{"compound": "alpha-Al2O3", "space_group": "#167", "system": "hafnium at the aluminum position (Hf_Al), charge state -1", "method": "HSE", "minimum principal value of the onsite force-constant tensor Φii of the hafnium atom [eV/Å²]": 30.4, "on-site force constant of Hf along the intermediate principal axis [eV/Å²]": 35.5, "Hf self-force constant along the stiffest principal axis [eV/Å²]": 35.5}